DFT results

1. Hf3Sc2YC5N (space group P1): DFT (LDA) (remark: doubtful: it includes the strain energy of another functional's geometry) ΔH_mix relative to YSc2Hf3N6 (C2/m) and YSc2Hf3C6 (C2/m) -31.44 meV per atom